At the r2SCAN+rVV10 level, Ta2W [I4/mmm, no. 139] shows a mass density of 17.68 g/cm^3, an energy relative to competing phases of -1 meV/atom, a cohesive energy of 8.44 eV atom⁻¹ and a density of states at the Fermi energy of 0.88 per eV per atom.
At the DFT-r2SCAN level, Ag2NiF6 [P2_1/c, no. 14] (temperature: 300) (remark: without scattering by electrons or spins) shows a r2SCAN Boltzmann-transport lattice thermal conductivity κ_l along the best-conducting direction at room temperature of 2.42 W m-1 K-1, an average lattice thermal conductivity κ_L at room temperature without isotope scattering (Boltzmann transport equation, r2SCAN) of 1.94 W m-1 K-1, an a-axis lattice thermal conductivity at room temperature (r2SCAN, phonon BTE) of 2.04 W m-1 K-1, a BTE-calculated b-direction phonon thermal conductivity κ_ph at room temperature in r2SCAN of 2.07 W m-1 K-1 and a lattice contribution to the c-axis thermal conductivity at room temperature from Boltzmann transport theory at the r2SCAN level of 1.67 W m-1 K-1.
According to DFT-r2SCAN, L12 NbRu3 [Pm-3m, no. 221] has a ρ(300 K) for 8 nm × 8 nm wire from r2SCAN of 19.7 μΩ·cm.
According to DFT-r2SCAN, Sc4PtAl [F-43m, no. 216] has a net magnetic moment μ of 0.2 μB/atom.
According to DFT-r2SCAN, Sc2HgN [P6_3/mmc, no. 194] has an enthalpy of formation of -1.3 eV atom⁻¹.
According to DFT-r2SCAN, the (10-10) surface of Fe6Si2B [P-62m] has a surface energy of 2.3 J m-2.
At the r2SCAN+rVV10 level, HgGeTe [P3m1] shows an ω_p,a of 3.39 eV, an intraband plasma frequency for b-axis polarisation of 3.39 eV, a plasma frequency along the c axis of 3.97 eV and a free-carrier plasma frequency along the direction where it is highest of 3.97 eV.
According to r2SCAN+D4, Bi2TeS5 [Cmcm, no. 63] has a cell volume per atom of 31 A^3/atom.